First-principles data

compound; theory; d_TS(ad–Zn), shortest, lowest-barrier hop [Å]; z_TS − z_top(clean) for the lowest-barrier hop [Å]; Bader charge in the transition state (TS) of the easiest hop [e]; adatom spin moment magnitude (Hirshfeld) at the lowest-barrier hopping saddle point [Bohr magnetons]
Si adatom on Zn(0001); r2SCAN+rVV10; 2.39; 1.82; -0.14; 0.00